DFT results

## reaction Ru(C6H6)* + O* → Ru(cyclo[CCHCHCHCHCH])* + OH* on Ru(10-15)
harmonic transition-state theory on rev-vdW-DF2 results
remark: this method missed its lab check on barriers
lg(k_f/s⁻¹) at 200 °C, site-normalised, unit coverages: -5.1
lg(k_f/s⁻¹) at 300 °C, site-normalised, unit coverages: -2.0
lg(k_f/s⁻¹) at 400 °C, site-normalised, unit coverages: 0.2
log10 of the backward rate constant in site⁻¹ s⁻¹ at 300 °C and unit coverages: 1.0

## elementary step CH2CCHCCH2* → CH2CCHCCH* + H* on the Si-terminated (011) surface of PtSi (axes b < a < c)
harmonic transition-state theory on optB88-vdW//rev-vdW-DF2 results
remark: the same calculation in rev-vdW-DF2 missed its lab check on barriers
log10 k_f(200 °C) in s⁻¹: -1.8
log10 k_f(300 °C) in s⁻¹: 0.7
log10 k_f(400 °C) in s⁻¹: 2.4
log10 of the backward rate constant in site⁻¹ s⁻¹ at 300 °C and unit coverages: -2.0